First-principles data

[r²SCAN+rVV10] Mg₃CdTe₄ (P-43m, no. 215), Cr replacing Mg, ordered alloy: distance from the Cr atom to its nearest neighbour, Te (charge +2) = 2.60 Å, displacement of the Cr atom from the lattice site (charge +2) = 0.02 Å, distance from the Cr atom to its nearest neighbour, Te (charge +1) = 2.67 Å, displacement of the Cr atom from the lattice site (charge +1) = 0.09 Å, distance from the Cr atom to its nearest neighbour, Te (charge 0) = 2.73 Å, displacement of the Cr atom from the lattice site (charge 0) = 0.02 Å